Simulation summary

reaction MoO(OH)Br$_{2}$* + H* → MoOBr$_{2}$* + H$_{2}$O* on the Mo(111) surface
functional: RPBE//rev-vdW-DF2
remark: this method puts whole depositions too far uphill
ΔE of reaction with adsorbates at infinite separation: 0.36 eV

reaction Ru(tmm)(CO)2* → Ru(tmm)(CO)* + CO* on Ru(10-11), tmm: trimethylenemethane
functional: r²SCAN+rVV10//rev-vdW-DF2
remark: this method puts whole depositions too far uphill
ΔE of reaction with adsorbates at infinite separation: -0.39 eV